Calculated properties

Calculations on a (011̄2) slab of V₅Ga₂C₃ (R3̄m, #166) with RPBE (remark: on (01−12), N next to V, H to Ga and V) yield an E_ads(dissociated NH₃, adjacent fragments, RPBE) of -0.31 eV.
With RPBE, we obtain for a (101) slab of ScCoSn (Pnma, #62) (remark: on (101), next to Co and Sc) an E_ads(dissociated NH₃, adjacent fragments, RPBE) of -1.07 eV.